Task: estimate the r²SCAN result for the rhombohedral Co₂PdNi₄(112̄0) surface (space group R3̄m, rhombohedral) (3.8 Å film).
Answer: surface energy 2.18 J/m2